r²SCAN+SOC predicts that Sr4SnTe5 in I4/mmm, No. 139 (-0.75% axial strain in the [001] direction) has a calculated E_g (direct) of 0.926 eV. M06-HF gives Li2YAlSeS3 in Pm a calculated E_g (direct) of 7.277 eV. HSE06 gives ZnHfN2 in I-42d, No. 122 a calculated E_g (direct) of 3.809 eV. HSE06+D3 predicts that TeCl3 in Cm, No. 8 has a calculated E_g (direct) of 3.641 eV.